| Formula | Space group | System | Method | Remark | Electron affinity [eV] |
|---|---|---|---|---|---|
| K2Li3Br5(010) surface | C2/m | d_slab = 6.3 Å | DFT-r2SCAN | - | 1.45 |
| CsKO(001) surface | C2/m | d_slab = 20.3 Å | PBEsol+D3(BJ) | - | 1.33 |
| SrFeO2Cl(100) surface | C2/m | d_slab = 9.5 Å | DFT-r2SCAN | not the ground state | 4.82 |
| Ni2Ge3O8 | C2/m | (110) surface, 14.6 Å film | DFT-PBEsol | - | 5.73 |
| Cs2In2As2S | - | (110) film, about 12 Å thick (on the ordered crystal's own axes), with K for the outermost Cs | DFT (LDA) | - | 2.77 |
| KSrRhH6(110) surface | F-43m | d_slab = 8.1 Å | mBEEF | - | 1.83 |
| Bi4Sb2SeTe8 | - | 2D sheet | DFT-HSE06 | - | 4.39 |
| Cd3HgTe4(11-20) surface | P3m1 | d_slab = 9.2 Å | DFT-HSE06 | - | 3.71 |
| SrCoSeO6(11-20) surface | P312 | d_slab = 4.9 Å | DFT-HSE06 | - | 5.36 |
| BiGaO3(010) surface | Pmc2_1 | d_slab = 5.9 Å | DFT-PBEsol | - | 3.51 |
| Be2HgZn3S6(100) surface | C2 | d_slab = 16.7 Å | sX-LDA | - | 3.79 |
| NaAg4Cl5(100) surface | I4/mmm | d_slab = 3.9 Å | DFT-PBEsol | - | 4.02 |
| BiSbSeTe2 | Cm | 2D sheet, thickness of 2 layers | rev-vdW-DF2 | doubtful | 5.29 |
| SrY2F8(001) surface | C2 | d_slab = 10.3 Å | DFT-r2SCAN | - | 1.13 |
| CaTlBr3 | - | In replacing Ca (InCa) in a sheet, 1 in every 6 substituted | DFT-HSE06 | - | 4.14 |
| Bi2Te2Se(010) surface | P2_1/m | d_slab = 6.5 Å | DFT (LDA) | doubtful: the cell's symmetry or starting geometry may have kept it from a lower structure | 4.71 |
| Ag2S3 | Fdd2 | (100) surface, 12.0 Å film | DFT-r2SCAN | - | 4.35 |
| In5Ga3Te2Se6 | Cm | 2D sheet, thickness of 2 layers | rVV10 | - | 4.78 |
| In2Al3P2As3(100) surface | C2 | d_slab = 4.5 Å | TM | - | 4.55 |
| CaF2(311) surface | Fm-3m | d_slab = 8.2 Å | DFT-HSE06 | - | 1.20 |
| Cs2K2OsO4(010) surface | C2/m | d_slab = 6.4 Å | DFT-PBEsol | - | 1.12 |
| InGaPSb | Cm | (010) surface, 4.2 Å film | DFT-r2SCAN | - | 3.60 |
| CsAgBr2 | - | (100)-oriented film, ca. 10 Å thick, outermost silver exchanged for lithium | DFT-HSE06 | - | 2.10 |
| Ca3TaN3(001) surface | Cmcm | d_slab = 10.2 Å | DFT-PBEsol | - | 2.59 |
| Ge6SnSe8 | - | As replacing Se (AsSe) (site 4 of 4) in a sheet, 1 in every 16 substituted | DFT-r2SCAN | - | 4.90 |
| GaAl4AsSb4(11-20) surface | R3m | d_slab = 4.3 Å | DFT-PBEsol | - | 3.80 |
| InRhF6 | C2/m | 2D sheet, thickness of 3 layers | r2SCAN-L | - | 5.43 |
| Cd5S4Se | R-3m | (11-20) surface, 3.8 Å film | DFT-PBEsol | - | 4.35 |
| In2PAs(100) surface | Pca2_1 | d_slab = 3.6 Å | HSEsol | - | 3.48 |
| Cd5S2Se3(11-20) surface | R3m | d_slab = 8.5 Å | MS2 | - | 4.18 |
| Pb3Sn2S3Se2(110) surface | I4mm | d_slab = 11.8 Å | r2SCAN+rVV10 | - | 3.14 |
| Ag2TeI4(100) surface | I4/m | d_slab = 16.0 Å | DFT (LDA) | - | 5.20 |